Calculated properties

formula; space group; functional; result
orthorhombic GeHfTe3; Pnma, orthorhombic; r2SCAN+rVV10; "electrons per atom (filled shells, Te 5p) 4.3; band centre from the valence band top (filled shells, Te 5p) -2.81 eV"
tetragonal As3La2Pt4Zn; P-4m2, tetragonal; r²SCAN; "electrons per atom (filled shells, La 5d) 2.2; band centre from the Fermi level (filled shells, La 5d) -2.92 eV; electrons per atom (filled shells, La 4f) 0.2; band centre from the Fermi level (filled shells, La 4f) -2.10 eV; electrons per atom (filled shells, Pt 5d) 8.9; band centre from the Fermi level (filled shells, Pt 5d) -3.70 eV"
monoclinic FO4Sb3; P2_1/c, monoclinic; r²SCAN; "electrons per atom (filled shells, Sb 5s) 1.5; band centre from the valence band top (filled shells, Sb 5s) -6.01 eV; electrons per atom (filled shells, Sb 5p) 1.5; band centre from the valence band top (filled shells, Sb 5p) -3.51 eV; electrons per atom (filled shells, O 2p) 5.0; band centre from the valence band top (filled shells, O 2p) -3.19 eV"
tetragonal Ga2GeSb; I-42d, tetragonal; r2SCAN+rVV10; "electrons per atom (filled shells, Ga 4s) 1.1; band centre from the Fermi level (filled shells, Ga 4s) -6.31 eV; electrons per atom (filled shells, Ga 4p) 2.0; electrons per atom (filled shells, Ge 4s) 1.3; band centre from the Fermi level (filled shells, Ge 4s) -8.23 eV; electrons per atom (filled shells, Ge 4p) 2.8"
monoclinic GaIn3Pd6; P2_1/m, monoclinic; r²SCAN; "electrons per atom (filled shells, Pd 4d) 9.4; band centre from the Fermi level (filled shells, Pd 4d) -3.11 eV; electrons per atom (filled shells, In 5s) 1.0; band centre from the Fermi level (filled shells, In 5s) -6.58 eV; electrons per atom (filled shells, In 5p) 2.0; band centre from the Fermi level (filled shells, In 5p) -3.83 eV"
NaLiCd2Cl6; R3; r²SCAN; "electrons per atom (filled shells, Cd 4d) 10; band centre from the valence band top (filled shells, Cd 4d) -6.37 eV; electrons per atom (filled shells, Cl 3p) 5.7; band centre from the valence band top (filled shells, Cl 3p) -1.13 eV"
tetragonal CMo2Si2Sr; P4/mmm, tetragonal; r²SCAN; "electrons per atom (filled shells, Mo 4d) 5.3; band centre from the Fermi level (filled shells, Mo 4d) -2.98 eV; electrons per atom (filled shells, Si 3p) 3.0; band centre from the Fermi level (filled shells, Si 3p) -3.17 eV; electrons per atom (filled shells, C 2p) 3.2; band centre from the Fermi level (filled shells, C 2p) -4.12 eV"
SrRhCd2; Cmcm; r²SCAN; "electrons per atom (filled shells, Rh 4d) 9.0; band centre from the Fermi level (filled shells, Rh 4d) -1.66 eV; electrons per atom (filled shells, Cd 4d) 10; band centre from the Fermi level (filled shells, Cd 4d) -8.90 eV"
trigonal BrCeGa; P-3m1, trigonal; r2SCAN+rVV10; "electrons per atom (filled shells, Ga 4p) 2.2; band centre from the valence band top (filled shells, Ga 4p) -2.19 eV; electrons per atom (filled shells, Br 4p) 5.3; band centre from the valence band top (filled shells, Br 4p) -4.48 eV"
monoclinic Sb2CNH3F14; P2_1/m, monoclinic; r2SCAN+rVV10; "electrons per atom (filled shells, Sb 5s) 0.6; band centre from the valence band top (filled shells, Sb 5s) -6.79 eV; electrons per atom (filled shells, Sb 5p) 0.8; band centre from the valence band top (filled shells, Sb 5p) -3.43 eV; electrons per atom (filled shells, C 2p) 1.2; band centre from the valence band top (filled shells, C 2p) -6.69 eV"
Y3MgZn8; R3m; r²SCAN; "electrons per atom (filled shells, Y 4d) 2.8; band centre from the Fermi level (filled shells, Y 4d) -1.99 eV; electrons per atom (filled shells, Zn 3d) 10; band centre from the Fermi level (filled shells, Zn 3d) -7.48 eV"
LaPtAs; P63/mmc; r²SCAN; "electrons per atom (filled shells, La 5d) 2.0; band centre from the Fermi level (filled shells, La 5d) -3.29 eV; electrons per atom (filled shells, La 4f) 0.2; band centre from the Fermi level (filled shells, La 4f) -2.28 eV; electrons per atom (filled shells, Pt 5d) 9.0; band centre from the Fermi level (filled shells, Pt 5d) -3.67 eV"
ScZrPt6; P4/mmm; r²SCAN; "electrons per atom (filled shells, Sc 3d) 1.8; band centre from the Fermi level (filled shells, Sc 3d) -3.19 eV; electrons per atom (filled shells, Zr 4d) 2.9; band centre from the Fermi level (filled shells, Zr 4d) -3.73 eV; electrons per atom (filled shells, Pt 5d) 9.0; band centre from the Fermi level (filled shells, Pt 5d) -3.49 eV"
monoclinic CsNaS4W; P2_1/m, monoclinic; r2SCAN+rVV10; "electrons per atom (filled shells, Cs 5p) 6.0; band centre from the valence band top (filled shells, Cs 5p) -7.37 eV; electrons per atom (filled shells, W 5d) 4.6; electrons per atom (filled shells, S 3p) 4.6; band centre from the valence band top (filled shells, S 3p) -1.83 eV"
rhombohedral InPSc2; R-3m, rhombohedral; r²SCAN; "electrons per atom (filled shells, P 3p) 4.0; band centre from the Fermi level (filled shells, P 3p) -3.21 eV"
CsCa(CO3)F; P-62m; r²SCAN; "electrons per atom (filled shells, Cs 5p) 5.9; band centre from the valence band top (filled shells, Cs 5p) -6.36 eV; electrons per atom (filled shells, C 2p) 1.4; band centre from the valence band top (filled shells, C 2p) -5.86 eV; electrons per atom (filled shells, O 2p) 4.9; band centre from the valence band top (filled shells, O 2p) -3.06 eV"